bare W(110), C atom (in C5H13O2Si; bonded to 3 H and O; one of 2 alike) of reacted Si(nPr)(OMe)3 (split into C5H13O2Si (on W) and CH3O (on W)), coverage 0.67 per nm² by RPBE ΔSCF on r2SCAN+rVV10 geometries (remark: its lab check passed, but had no case like this; other products may be lower) => C 1s core-level binding energy relative to EF (calibrated against one experimental peak) 286.31 eV
pristine wurtzite ZnO(10-10), C atom (bonded to 3 H and C) of intact adsorbed EtOH, surface concentration Γ = 0.75 nm⁻² by HSE06 ΔSCF on r2SCAN+rVV10 geometries => C 1s binding energy (referenced to the vacuum level of the adsorbate-free surface, calibrated to one measured line) 290.31 eV
(0001)-oriented β-Si3N4 with surface concentrations of 6.0 × 10¹⁴ NH2/cm² and 6.0 × 10¹⁴ NH/cm², C atom (in a molecule with no bond to the surface; bonded to 3 H and C; one of 12 alike) of intact adsorbed Hf(OtBu)4, surface concentration Γ = 0.67 nm⁻² by r2SCAN ΔSCF on r2SCAN+rVV10 geometries (remark: its lab check passed, but had no case like this) => C 1s binding energy (referenced to the vacuum level of the adsorbate-free surface, calibrated to one measured line) 289.33 eV
bare Ir(111) surface, C atom (bonded to 2 H, N and C; C-N 1.46 Å, C-C 1.52 Å) of intact adsorbed Zr(NEtMe)4, surface concentration Γ = 0.63 nm⁻² by r2SCAN ΔSCF on r2SCAN+rVV10 geometries (remark: its lab check passed, but had no case like this) => C 1s core-level binding energy relative to EF (calibrated against one experimental peak) 284.69 eV
hydroxylated (-111) surface of monoclinic HfO2 (2.3 terminal OH/nm², 2.3 bridging OH/nm², 2.3 H2O/nm²), C atom (bonded to H and 2 C, and to Hf of the surface) of intact adsorbed hexafluoroacetylacetone (enol), surface concentration Γ = 0.76 nm⁻² by PBEsol ΔSCF on r2SCAN+rVV10 geometries (remark: its lab check passed, but had no case like this; at best metastable, as a reacted form is lower; a bond of the surface opens) => C 1s binding energy (referenced to the vacuum level of the adsorbate-free surface, calibrated to one measured line) 289.13 eV
amorphous InGaZnO4 with 6.9 OH per nm², C atom (bonded to 3 H and Pt; one of 3 alike) of intact adsorbed Pt(MeCp)Me3, coverage 0.86 per nm² by PBEsol ΔSCF on r2SCAN+rVV10 geometries (remark: its lab check passed, but had no case like this; one small patch, and a learned potential made the glass; the surface is metastable, as it has a lower form; partly dissociated, with a bond stretched by over 18%; a bond of the surface opens) => C 1s binding energy (referenced to the vacuum level of the adsorbate-free surface, calibrated to one measured line) 288.86 eV
bare Al(111) surface, C atom (in C6MoO5; bonded to O and Mo; one of 5 alike) of reacted Mo(CO)6 (split into C6MoO5 (on Al) and O (on Al)), surface concentration Γ = 0.91 nm⁻² by RPBE ΔSCF on r2SCAN+rVV10 geometries (remark: its lab check passed, but had no case like this; other products may be lower) => C 1s core-level binding energy relative to EF (calibrated against one experimental peak) 285.94 eV
hydroxylated hexagonal La2O3(0001) surface at a coverage of 10.0 OH nm⁻², C atom (in C7H12HfNO; bonded to H, 2 C and Hf; one of 5 alike) of the adsorbed product of the step O-Hf(C5H5)(NMe2)2* + H2O → O-Hf(C5H5)(NMe2)(OH)* + HNMe2 (earlier: HfCp(NMe2)3 binds at O-H and loses NMe2 as HNMe2), surface concentration Γ = 0.83 nm⁻² by r2SCAN ΔSCF on r2SCAN+rVV10 geometries (remark: its lab check passed, but had no case like this; one of several forms of this termination; the surface is metastable, as it has a lower form; the product may have lower forms; a little less sure, as it converged slowly) => C 1s binding energy (referenced to the vacuum level of the adsorbate-free surface, calibrated to one measured line) 288.39 eV
Si(100)-(2×1) with every dimer capped by one OH and one H, the OH groups aligned on one side of the row, C atom (in a molecule with no bond to the surface; bonded to 2 N) of intact adsorbed 1,3-dimethylimidazol-2-ylidene, surface concentration Γ = 0.85 nm⁻² by HSE06 ΔSCF on r2SCAN+rVV10 geometries (remark: the surface is metastable, as it has a lower form; at best metastable, as a reacted form is lower; less sure, as electrons probably drifted into a level that the hole pulls down) => C 1s binding energy (referenced to the vacuum level of the adsorbate-free surface, calibrated to one measured line) 290.59 eV
NH2-, OH- and NH-terminated amorphous Si2N2O (1.7, 3.4 and 3.4 per nm², respectively), C atom (bonded to 3 H and Ga; one of 3 alike) of intact adsorbed GaMe3, surface concentration Γ = 0.85 nm⁻² by PBEsol ΔSCF on r2SCAN+rVV10 geometries (remark: its lab check passed, but had no case like this; one small patch, and a learned potential made the glass; the surface is metastable, as it has a lower form) => C 1s binding energy (referenced to the vacuum level of the adsorbate-free surface, calibrated to one measured line) 288.25 eV
bare GaAs(110), C atom (bonded to 3 H and N; one of 10 alike) of intact adsorbed Ta(NMe2)5, coverage 0.74 per nm² by PBEsol ΔSCF on r2SCAN+rVV10 geometries (remark: its lab check passed, but had no case like this) => C 1s binding energy (referenced to the vacuum level of the adsorbate-free surface, calibrated to one measured line) 290.33 eV
bare Ge(100), with buckled dimers (p(2×2)), C atom (bonded to H and 2 C; one of 4 alike) of intact adsorbed benzotriazole, coverage 0.78 per nm² by PBEsol ΔSCF on r2SCAN+rVV10 geometries (remark: its lab check passed, but had no case like this; less sure, as electrons probably drifted into a level that the hole pulls down) => C 1s binding energy (referenced to the vacuum level of the adsorbate-free surface, calibrated to one measured line) 290.41 eV
monoclinic ZrO2(010) between TiN(001) electrodes with 5.5 more O per nm², added C atom (bonded to 2 O at 1.27 to 1.30 Å and 1 N at 1.32 Å; 1.3 Å outside the electrode's outer plane) at interstitial C (1.3 Å outside the electrode's outer plane) in a stack by PBEsol ΔSCF on r2SCAN geometries (remark: atoms' shifts narrowly missed their lab check; one small model of the interface; the oxide's binding energies are probably too high) => C 1s BE (vs. EF, calibrated to one measured line) 288.09 eV
hydroxylated α-Al2O3 (0001) facet with bridge-bonded OH at a surface concentration of 15.3/nm², C atom (in C3NiO3; bonded to O and Ni; one of 3 alike) of the adsorbed product of the step Ni(CO)4 → Ni(CO)3* + CO, surface concentration Γ = 0.73 nm⁻² by r2SCAN ΔSCF on r2SCAN+rVV10 geometries (remark: its lab check passed, but had no case like this; the product may have lower forms; less sure, as electrons probably drifted into a level that the hole pulls down) => C 1s binding energy (referenced to the vacuum level of the adsorbate-free surface, calibrated to one measured line) 291.81 eV
bare Cu(111), C atom (bonded to 4 C; one of 2 alike) of intact adsorbed 2,2,6,6-tetramethyl-3,5-heptanedione (enol), coverage 0.67 per nm² by RPBE ΔSCF on r2SCAN+rVV10 geometries (remark: its lab check passed, but had no case like this) => C 1s core-level binding energy relative to EF (calibrated against one experimental peak) 285.49 eV
bare Co(0001) surface, C atom (bonded to 4 C) of intact adsorbed tBuCOOH, surface concentration Γ = 1.19 nm⁻² by PBEsol ΔSCF on r2SCAN+rVV10 geometries (remark: its lab check passed, but had no case like this; the hole is probably overscreened in this small cell; a charge-transfer final state, so the main line may lie higher) => C 1s core-level binding energy relative to EF (calibrated against one experimental peak) 286.12 eV
α-cristobalite SiO2(101) with 4.9 single silanols per nm², C atom (in C7H9MgO3; bonded to 2 H and 2 C) of the adsorbed product of the step O-Mg(EtCp)* + O3 → O-Mg(EtCpO3)* (earlier: Mg(EtCp)2 binds at O-H and loses EtCp as EtCpH), coverage 0.61 per nm² by r2SCAN ΔSCF on r2SCAN+rVV10 geometries (remark: its lab check passed, but had no case like this; the product may have lower forms) => C 1s binding energy (referenced to the vacuum level of the adsorbate-free surface, calibrated to one measured line) 289.75 eV
bare Ti(0001) surface, C atom (in C4MoO4; bonded to O and Mo, and to 3 Ti of the surface; one of 3 alike) of reacted Mo(CO)6 (split into C4MoO4 (on Ti), C (on Ti), O (on Ti) and CO (on Ti)), surface concentration Γ = 0.84 nm⁻² by r2SCAN ΔSCF on r2SCAN+rVV10 geometries (remark: its lab check passed, but had no case like this; other products may be lower) => C 1s core-level binding energy relative to EF (calibrated against one experimental peak) 283.93 eV
bare 4H-SiC(11-20), surface C atom (bonded to 3 Si, and to Si of the adsorbate; 0.1 Å above the adsorbate-free surface's top heavy atom) beside reacted SiMe3Cl (split into C2H6ClSi (on C and Si) and CH3 (on Si)), coverage 0.93 per nm² by r2SCAN ΔSCF on r2SCAN+rVV10 geometries (remark: its lab check passed, but had no case like this; other products may be lower) => C 1s binding energy (referenced to the vacuum level of the adsorbate-free surface, calibrated to one measured line) 288.66 eV, C 1s chemical shift referenced to the substrate's own C 1s line 0.85 eV, C 1s BE shift from the substrate line (initial-state part only) 0.75 eV, final-state component of the C 1s CLS (referenced to the substrate line) 0.10 eV
clean (101) face of TiO2 in the anatase structure, C atom (bonded to 3 H and C; one of 2 alike) of intact adsorbed iPrOH, surface concentration Γ = 0.86 nm⁻² by r2SCAN ΔSCF on r2SCAN+rVV10 geometries => C 1s binding energy (referenced to the vacuum level of the adsorbate-free surface, calibrated to one measured line) 290.31 eV
bare rutile-phase SnO2 (110) substrate, C atom (in C2H6N; bonded to 3 H and N; one of 2 alike) of reacted HfCp(NMe2)3 (split into C9H17HfN2 (on O) and C2H6N (on Sn)), surface concentration Γ = 0.78 nm⁻² by HSE06 ΔSCF on r2SCAN+rVV10 geometries (remark: its lab check passed, but had no case like this; other products may be lower) => C 1s binding energy (referenced to the vacuum level of the adsorbate-free surface, calibrated to one measured line) 290.99 eV
AlN(0001) surface with three F atoms per four surface Al atoms, C atom (bonded to 3 H and Si, and to Al of the surface) of intact adsorbed SiMe3(NMe2), surface concentration Γ = 1.00 nm⁻² by r2SCAN ΔSCF on r2SCAN+rVV10 geometries (remark: its lab check passed, but had no case like this; the slab has an unscreened polarization field; the slab's own field lowers the top's lines by roughly 0.55 eV against the substrate's; a bond of the surface opens) => C 1s binding energy (referenced to the vacuum level of the adsorbate-free surface, calibrated to one measured line) 290.38 eV
clean monoclinic ZrO2(001) surface, C atom (in C2H5O; bonded to 3 H and C) of reacted EtOH (split into C2H5O (on Zr) and H (on O)), surface concentration Γ = 0.93 nm⁻² by HSE06 ΔSCF on r2SCAN+rVV10 geometries (remark: its lab check passed, but had no case like this; the surface is metastable, as it has a lower form; other products may be lower) => C 1s binding energy (referenced to the vacuum level of the adsorbate-free surface, calibrated to one measured line) 290.06 eV
bare Ru(0001), C atom (bonded to H, 2 C and Mo; C-C 1.47 to 1.48 Å, C-Mo 2.23 Å) of intact adsorbed Mo(C6H6)2, coverage 0.99 per nm² by PBEsol ΔSCF on r2SCAN+rVV10 geometries (remark: its lab check passed, but had no case like this; partly dissociated, with a bond stretched by over 18%; at best metastable, as a reacted form is lower) => C 1s core-level binding energy relative to EF (calibrated against one experimental peak) 283.84 eV